ordered Sn0.5Ge0.25Si0.25 (Pmm2), +0.75% (100) biaxial strain; rSCAN; density of electronic states g(E) within roughly 0.2 eV on either side of the Fermi level 0.039 states/eV per atom